Relaxed structures from a DFT study of the gas-phase ligand exchange TiH2Br2 + AlH3 → TiH3Br + AlH2Br

They can include metastable forms and fragments. Learned potentials proposed many of the starting structures.

A free molecule (2 Br, 2 H and 1 Ti atoms, singlet), relaxed in ωB97X-D3(BJ):
5
pbc="F F F"
Ti -0.032 -0.044 0.004
Br -0.928 1.971 -0.68
Br 2.215 -0.239 0.496
H -0.377 -1.165 -1.181
H -0.877 -0.523 1.361

A free molecule (1 Br, 3 H and 1 Ti atoms, singlet), relaxed in ωB97X-D3(BJ):
5
pbc="F F F"
Ti -0.109 0 -0.043
Br 2.044 -0.002 0.805
H -0.095 0.5 -1.648
H -0.763 -1.547 0.041
H -1.077 1.049 0.846

The reactants' complex (1 Al, 2 Br, 5 H and 1 Ti atoms, singlet), relaxed in ωB97X-D3(BJ):
9
pbc="F F F"
Ti 0.908 -0.691 0.005
Br 2.968 0.345 0.182
Br 0.641 -2.721 -1.071
H 0.058 0.419 -1.141
H 0.668 -1.145 1.564
Al -1.226 0.996 -0.16
H -0.441 -0.063 0.984
H -2.598 0.361 -0.614
H -0.978 2.499 0.249
